First-principles data

a-ZrO₂ with a crystalline Ru₃Ni metal gate, with 2 O/nm² at the interface by r2SCAN (remark: a learned potential made the glass) -> unrelaxed work of separation 1.724 J/m²
a-SiO₂ with a W₃Ti metal gate by r2SCAN (remark: a learned potential made the glass) -> unrelaxed work of separation 1.859 J/m²
a-SiO₂ with a PdTi metal gate by r2SCAN (remark: a learned potential made the glass) -> unrelaxed work of separation 1.627 J/m²
Co3Zr on amorphous SiO2 by r2SCAN (remark: a learned potential made the glass) -> unrelaxed work of separation 1.908 J/m²
a-SiO₂ with an AuLu metal gate by r2SCAN (remark: a learned potential made the glass) -> unrelaxed work of separation 1.828 J/m²
Ti3Pt on amorphous SiO2 by r2SCAN (remark: a learned potential made the glass) -> unrelaxed work of separation 2.285 J/m²